DFT results

Within ωB97M-V//r2SCAN+rVV10, the reaction O-H* + Si2H6 → O-SiH3* + SiH4 on methyl-terminated amorphous SiO2 with residual OH (2.8 Si-CH3 and 1.4 OH per nm²), a model of SiOCH (1.45 nm² cell) (remark: not checked against measurements; one patch of a glass that a learned potential made; the slab may have a lower form) is found to have a reaction energy from the separated reactants to the adsorbed products of -1.36 eV, an overall energy change of reaction from isolated reactants to isolated products of -1.22 eV and an E_des of the gaseous product of 0.13 eV. A Ga atom (bonded to 5 O at 1.92 to 2.10 Å) in amorphous In-Ga oxide (In:Ga = 3:1) (defect-free, quenched sample 4) was studied in LAK on r2SCAN geometries (remark: such values missed their lab check; a learned potential made the glass), where its NQCC C_Q for Ga-71 equals 12.2 MHz. Within B3LYP-D4/C-PCM, the aqueous oxidation of the Si-H bond of Si(OSiH3)3-H (a cluster model of silicon's native oxide) by H2O2 (3 further explicit waters, etchant at 1 mol/L, multistep oxidation) (remark: this method missed its lab check) is found to have a free energy rise between the two structures that determine the ωB97M-V barrier (25 °C) of 109.9 kJ mol⁻¹. Si on Se's site in zinc-blende ZnSe [F-43m] was studied in G₀W₀@r2SCAN + r2SCAN relaxation energies (remark: may be too deep; a charge may not be stable; the host's gap may be too narrow; not converged with the cell's size; not checked against measurements), where its double donor level (+2/+1) above Ev equals 0.64 eV. Within ωB97M-V//ωB97X-D3(BJ), the gas-phase dissociative electron attachment e⁻ + GaMe(SMe) → Ga(SMe)⁻ + CH3 (remark: not checked against measurements) is found to have a thermodynamic threshold (T = 0 K) of 0.90 eV. Within DFT-r2SCAN, an O atom (bonded to 1 In and 3 Zn; 3.07 Å from the defect) at an O vacancy (charge 0; the missing O was bonded to 1 In, 1 Ga and 2 Zn; nearest metals Ga at 1.5 Å, In at 2.0 Å, Zn at 2.1 Å, Zn at 2.8 Å and Zn at 2.9 Å) in amorphous phase of In-Ga-Zn-O with 5:1:6 cation stoichiometry (remark: such values missed their lab check; a learned potential made the glass) is found to have an electric quadrupole coupling constant C_Q of the O-17 nucleus of 2.30 MHz and an EFG asymmetry parameter η of 0.77. Within ωB97M-V/SMD//B3LYP-D4, the second transition state in the aqueous cleavage of the Si-C bond of SiF3-CH3 (a cluster model of a low-k organosilicate) by HF2⁻ (no further explicit waters, etchant at 1 mol/L, associative path; at this point: Si-F forms, Si-C breaks and H transfer) is found to have a WBI of the Si–C bond to the leaving group of 0.42, a partial charge on the central Si from IAO population analysis of 2.01 e, an IAO partial charge of the leaving carbon atom of -0.91 e and a Si-F WBO (bond being formed) of 0.17. Within transition-state theory on ωB97M-V//r2SCAN+rVV10 with a CCSD(T) cluster correction, the reaction PH3(g) + H* → PH2* + H2(g) (exchange with a surface group; the two bonds swap partners) at a surface Ge atom on Ge(001) surface with a 2×1 surface unit cell and H termination (2.56 nm² cell) (remark: not checked against measurements) is found to have a decadic logarithm of the rate per available site in 1/s, from the gas phase over the barrier, at 1 Torr and 300 °C of -16.8, a decadic logarithm of the rate per available site in 1/s, from the gas phase over the barrier, at 1 Torr and 400 °C of -13.8, a decadic logarithm of the rate per available site in 1/s, from the gas phase over the barrier, at 1 Torr and 500 °C of -11.5, a base-10 logarithm of the rate constant (s⁻¹) at 300 °C, with the adsorbed state as the initial state of -9.7, a base-10 logarithm of the rate constant (s⁻¹) at 400 °C, with the adsorbed state as the initial state of -6.4 and a base-10 logarithm of the rate constant (s⁻¹) at 500 °C, with the adsorbed state as the initial state of -4.0. Si–Si bond scission by OH⁻ in water for the silicon model cluster Si(OH)3–SiH2OH (3 further explicit waters, etchant at 1 mol/L, associative path) was studied in r2SCAN-D4/SMD//B3LYP-D4 (remark: this method missed its lab check; the change with temperature is unreliable), where its log10(k_Eyring/s⁻¹) per bond at 80 °C with 1 mol/L etchant equals 4.6. Within rev-vdW-DF2, Ta(CH3C(CH2)(CH3)N)* on Si-terminated TaSi2(10-12) is found to have an intra-adsorbate Ta–N bond length of 2.11 angstrom and an intra-adsorbate C–N bond length of 1.53 angstrom. Ti(CH2)(CH3)Cp2 adsorbed on Si/Ti-terminated C54-TiSi2(131) (axes a < b < c) was studied in RPBE//rev-vdW-DF2 (remark: the same calculation in rev-vdW-DF2 missed its lab check), where its ΔEf (vs. Ti(s), CH4(g), H2(g)) equals 13.58 eV. Within r2SCAN+rVV10 with HSE06 band edges + a hydrogenic model with r2SCAN's band mass, Ta on Sn's site in α-SnO [P4/nmm] (remark: an unsure finite-size correction; spin-orbit coupling matters here, and is left out; less sure for a partly filled d or f shell; this method missed its lab check) is found to have a donor level (+1/0) above Ev of 0.26 eV and a donor level (+1/0) below Ec of 0.01 eV. The recoil ejection of CuF from the surface of initially clean Cu(111) with 1.5 F atoms added per nm² (kick along the outward normal to the group CuF as a whole with ligands that it shared with its neighbours, which has 9 Cu-Cu and 2 F-Cu bonds to the surface and whose Cu lies 1.40 Å below the highest atom, 0.66 nm² cell at 0 K) was studied in DFT-r2SCAN (remark: this method missed its lab check on differences between elements' cohesive energies), where its unrelaxed removal energy of neutral CuF (all atoms fixed) equals 5.22 eV. the gas-phase dissociative ionization e⁻ + HfCl(OEt) → HfCl⁺ + OEt + 2 e⁻ was studied in B2GP-PLYP-D3(BJ)//ωB97X-D3(BJ) (remark: not checked against measurements; the spin-orbit correction may lower a closed shell slightly too much; a structure keeps a stray imaginary mode), where its thermodynamic threshold (T = 0 K) equals 12.49 eV. hafnium ad-atom on a single freestanding sheet of 2H-phase WS2 was studied in dielectric-dependent range-separated hybrid r2SCAN (remark: the same atoms are lower as another defect; such values missed their lab check), where its donor level (+1/0) above Ev equals 1.84 eV, its donor level (+1/0) below Ec equals 1.09 eV, its defect level ε(+1/0) with respect to the vacuum level equals -4.59 eV, its acceptor level (0/-1) above Ev equals 2.76 eV, its acceptor level (0/-1) below Ec equals 0.17 eV and its defect level ε(0/-1) with respect to the vacuum level equals -3.67 eV. Within HSE06 at r2SCAN's lattice, interstitial N in InGaZnO4 [P2/m] (Ga and Zn ordered in rows, charge +3, C1 symmetry) (remark: further local modes may be missing) is found to have an interatomic distance d_N–O from the defect N, averaged over 2 adjacent O atoms of 1.243 angstrom.